| Compound | System | Functional | Voronoi spin population of the atom [electrons] |
|---|---|---|---|
| monoclinic hafnia | S_O-V_O, charge +1, spin 1/2, on the O site with 3 Hf at a mean 2.08 Å and the O site with 3 Hf at a mean 2.08 Å, about C1 symmetry, nucleus: Hf with 6 O at 2.03 to 2.28 Å and 1 S at 2.50 Å, 5.95 Å from the atom with the most spin | DD-PBE0 on HSE06 geometries | 0.025 |